When Cu2Pd2Pt (Pm, no. 6) is calculated with HSE06, the energy of mixing from Pt3Cu2 and Pd3Cu2 in the R-3m structure is -1.387 meV/atom.